Simulation summary

Task: estimate the rev-vdW-DF2 result for the band of the umbrella of CH3 bonded to C (one mode per cell) at the reacting site after the step O-H* + ZnEt2 → O-ZnEt* + C2H6 on InGaZnO₄ (amorphous, surface OH: 6.9 nm⁻²) (slab model with a cell area of 1.2 nm²) (remark: not checked against measurements; one small patch, and a learned potential made the glass; the product may have lower forms).
Answer: infrared intensity (per cell, field normal to the surface) 2.6 km/mol

Task: estimate the RPBE//r2SCAN+rVV10 result for the removal of one surface atom as AsF3(g) on F-covered GaAs(110) at a coverage of 11.8 F atoms/nm², starting from the clean surface (in-plane supercell area: 1.35 nm2) (remark: not checked against measurements; a rebuilt layer, which a real surface needn't reach; an upper bound).
Answer: removal energy (at the easiest site found, with any ligands taken from the surface) 1.75 eV

Q: What does hybrid DFT (HSE06) give for interstitial Sn in cubic yttrium oxide (Ia3̄) (lowest-energy state along the hop path) (remark: not checked against measurements)?
A: The relaxation volume (charge +4, Fermi level at the valence band top) is 15.2 Å³ and the relaxation volume (charge +4, Fermi level at the conduction band bottom) is 33.8 Å³.

Task: estimate the rev-vdW-DF2 result for the reaction Ru(acac)2(CO)2* → Ru(acac)2(CO)* + CO* on Ru(10-15) precovered with 1.2 acac per nm² (1.69 nm² cell, acac: acetylacetonate) (remark: this method missed its lab check on clean surfaces' barriers; any barrier to entering the layer is left out).
Answer: energy of the transition state relative to the gas-phase reactant -2.48 eV

Q: What does HSE06 on r2SCAN geometries give for an O atom (bonded to 1 In and 2 Ga at 1.84 to 2.07 Å) in amorphous In-Ga-Zn oxide (In:Ga:Zn = 2:3:1) (defect-free, quenched sample 7) (remark: such values missed their lab check; a learned potential made the glass)?
A: The quadrupole coupling C_Q of ¹⁷O is 6.00 MHz.

Q: What does BEEF-vdW on rev-vdW-DF2 geometries give for an ordered monolayer of the sulfonic acid C18H38O3S (R-SO3H → RSO3* + H*, R = octadecyl, H* on a surface anion) on bare wurtzite ZnO(10-10) (remark: this kind of calculation missed its lab check)?
A: The packing density with the lowest energy per molecule (out of 2.39, 2.98 and 3.98) is 2.98 molecules/nm².

Q: What does r2SCAN+rVV10 give for the reaction O-SiMe3* + OH → O-SiMe2(OH)* + Me (ligand's substitution by a radical; following O-H* + SiMe3(NMe2) → O-SiMe3* + HNMe2; the grafted Si is bonded to one O of the surface) on α-cristobalite SiO₂(101) with single silanols (one OH per surface Si) at 4.9 per nm² (1.63 nm² simulation cell) (remark: not checked against measurements; a barrierless path may exist; other bonds change too)?
A: The activation barrier (from an intermediate) is 1.18 eV.

Q: What does BEEF-vdW on rev-vdW-DF2 geometries give for an ordered monolayer of the carboxylic acid C8H8O2 (R-COOH → RCOO* + H*, R = benzyl, H* on a surface anion) on TiO₂ (anatase, (101) surface, no adsorbates) (remark: not checked against measurements; a small difference, which magnifies errors)?
A: The reaction energy per added molecule (on going from 2.58 to 3.45 per nm², negative if favourable) is -1.0 eV and the reaction energy per added molecule (on going from 3.45 to 5.17 per nm², negative if favourable) is 0.0 eV.

Q: What does rev-vdW-DF2 give for the reaction Mo(N(CH3)2)4* → Mo(N(CH3)2)3* + N(CH3)2* on Mo(321) precovered with 13.2 O per nm² (1.67 nm² cell) (remark: this method missed its lab check on clean surfaces' barriers; the layer has a lower arrangement that the search missed)?
A: The activation barrier from the adsorbed reactant is 0.03 eV and the energy of the transition state relative to the gas-phase reactant is -4.30 eV.

Q: What does LC-ωPBE-D3(BJ)/SMD//B3LYP-D4 give for Ge–Ge oxidation in Ge(OH)₂F–GeH₃ (Ge cluster model) by HO₂⁻(aq) (3 more waters included explicitly, 1 mol dm⁻³ etchant, oxidation proceeds stepwise) (remark: this method missed its lab check; the change with temperature is unreliable; ωB97M-V's barriers for Ge and SiGe are far above those from measured etch rates)?
A: The log10 of the Eyring rate per bond in s⁻¹ (80 °C, 1 mol/L of etchant) is -2.5.

Task: estimate the DD-PBE0 on HSE06 geometries result for a defect pair of a La-for-Hf substitution and an Y-for-Hf substitution in m-hafnium oxide (charge -1, spin 1/2, about C1 symmetry, nucleus: Hf with 7 O at 2.04 to 2.22 Å, 3.0 Å from the atom with the most spin) (remark: this charge is never the stable one).
Answer: net spin on the atom (in its Voronoi cell) -0.005 electrons

Task: estimate the hybrid DFT (HSE06) result for interstitial H near the GeO₂/Ge(111) interface (2.2 Å into the amorphous GeO2 from interface 1, bonded to 1 O at charge +1, bonded to 1 O at charge -1, Fermi level at the VBM of Ge, against H2 molecules) (remark: one site in one model; includes a wider rearrangement of the stack; the H stays a proton, with its electrons on the stack's own atoms; not checked against measurements).
Answer: formation energy (charge -1) 1.01 eV

Task: estimate the hybrid DFT (HSE06) result for C on Si's site near the interface of SiO2 on 4H-SiC(1-100) (0.3 Å into the 4H-SiC from interface 2, at a site bonded to 3 C + 1 O) (remark: one site in one model; one charge is only metastable; this method missed its lab check).
Answer: vertical level above valence band of 4H-SiC (charge -2 to -1) 2.55 eV, relaxation energy after the vertical transition (charge -2 to -1) 0.94 eV and mass-weighted displacement ΔQ between the charge states (-1/-2) 1.7 amu^½ Å

Task: estimate the r2SCAN+rVV10 result for a substrate-free Hf₀.₅Zr₀.₅O₂ film with a thickness of 6 cation layers, cut parallel to the (010) plane of the polar Pca21 crystal (polar axis c, Hf and Zr in alternate planes, 2×1 cell, bare, doped with 1 Ti for Hf per 53 Å² cell, dopants in the middle layers) (remark: not checked against measurements).
Answer: mean change on doping in the bond vectors of cation layer 1 (counted from the surface, mean of both faces) 0.10 Å, mean change on doping in the bond vectors of cation layer 2 (counted from the surface, mean of both faces) 0.18 Å and mean change on doping in the bond vectors of cation layer 3 (counted from the surface, mean of both faces) 0.34 Å

Q: What does optB88-vdW//rev-vdW-DF2 give for the reaction Cu(hfac)(vtms)* → Cu(hfac)* + vtms* on Al/Cu-terminated θ-CuAl2(101) (hfac: hexafluoroacetylacetonate, vtms: vinyltrimethylsilane, SiC5H12) (remark: this method puts whole depositions too far uphill)?
A: The reaction energy (each species adsorbed separately) is -0.76 eV.

Task: estimate the DFT (r2SCAN) result for interstitial oxygen near the interface between amorphous Al₂O₃ and the underlying amorphous InGa₃Zn₂O₈ (2.2 Å into amorphous InGa₃Zn₂O₈ from interface 1, bonded to 1 Al + 1 In + 1 Zn at charge +2 and to 2 Al + 1 Ga + 1 Zn at charge -2) (remark: one site in one model; one charge is only metastable; the glass itself may hold the carrier; includes a wider rearrangement of the stack; not converged with the cell's size; its depth differs with its charge; the same calculation in HSE06 missed its lab check).
Answer: transition level above valence band of amorphous InGa3Zn2O8 (0/-1) 1.76 eV

Q: What does r2SCAN with HSE06 band edges + a polaron self-interaction correction give for a Mg-for-Ti substitution in rhombohedral barium titanate (growth conditions chosen to minimise the dopant's formation energy, chemical potentials of -4.85 eV (Mg) and -8.9 eV (Ti) referenced to the elements) (remark: not checked against measurements)?
A: The formation energy with Fermi level at valence band top (charge -1) is 3.00 eV.

Task: estimate the HSE06 on r2SCAN geometries result for an O atom (bonded to 4 In; 2.89 Å from the defect) at interstitial H (charge -1; as H on metal; nearest metals In at 1.7 Å, In at 2.5 Å, In at 3.1 Å, In at 3.3 Å and In at 3.4 Å) in amorphous oxide of In and Zn in the atomic ratio 5:1 (remark: such values missed their lab check; a learned potential made the glass; usually not the lowest form at this charge; includes a lasting rearrangement of the glass).
Answer: quadrupole coupling C_Q of ¹⁷O 3.79 MHz

Q: What does HSE06 on r2SCAN geometries give for a Ga atom (bonded to 4 O at 1.78 to 1.89 Å) in amorphous oxide of Ga and Zn in the atomic ratio 5:1 (quenched structure 6, no defects) (remark: such values missed their lab check; a learned potential made the glass)?
A: The quadrupole coupling C_Q of ⁷¹Ga is -17.7 MHz.

Task: estimate the PW6B95-D3(BJ)//ωB97X-D3(BJ) result for an intermediate of the gas-phase ligand exchange Ni(acac)2 + SiH3N(CH3)2 → Ni(N(CH3)2)(acac) + SiH3OC(CH3)(CHC(CH3)(O)) (triplet, with both the old and the new bonds; acac: acetylacetonate) (remark: not checked against measurements; a ground state's spin is unsure).
Answer: enthalpy at 298 K relative to the separated reactants -20.2 kJ/mol

Task: estimate the HSE06 ΔSCF on r2SCAN geometries result for a Co-for-Ge substitution in rutile germanium dioxide (charge -1, atom: O with 2 Ge at 1.85 to 1.86 Å and 1 Co at 1.89 Å, 1.9 Å from the defect) (remark: such values missed their lab check).
Answer: core-level O 1s binding-energy shift (relative to the perfect crystal) -0.81 eV

Q: What does TASK on r2SCAN+rVV10 geometries give for hexagonal 2H-MoSe₂ (P63/mmc) with Mo sites 4.17% occupied by Re (6.7×10²⁰ dopants/cm³) (bulk layered compound, periodic impurities in the neutral charge state, lattice vectors from r2SCAN+rVV10 before doping, SOC off) (remark: not checked against measurements; the sampled k-points may miss some valleys)?
A: The Fermi level above the conduction band edge (undoped host with as many electrons in jellium) is 0.082 eV.

Task: estimate the rev-vdW-DF2 on r2SCAN+rVV10 geometries result for one Cl atom on free-standing graphene with a 21.8° tilt boundary of pentagons and heptagons (remark: r2SCAN+rVV10 missed the one such barrier measured; bonds of the sheet break open; partly strain, at r2SCAN+rVV10's lattice constant).
Answer: energy relative to the free atom (at the transition state for passing through) 7.07 eV, energy relative to ½ Cl2 (at the transition state for passing through) 8.49 eV and energy relative to an adatom on the pristine sheet (at the transition state for passing through) 8.14 eV

Task: estimate the r2SCAN+rVV10 result for a C atom (in a molecule with no bond to the surface; bonded to 3 H and C) of intact adsorbed SiMe3(OEt) on hydroxylated α-Al₂O₃(0001) surface with 15.3 bridging OH groups per nm² (surface coverage 0.73 nm⁻²).
Answer: bond length C-H 1.09 Å, bond length C-C 1.52 Å and height above the adsorbate-free surface's top heavy atom 3.1 Å